First-principles data

| crystal | space group | theory | average volume per atom [Å³/atom] |
|---|---|---|---|
| TaWPt<sub>6</sub> | P-6m2, No. 187 | DFT (r2SCAN) | 15.4 |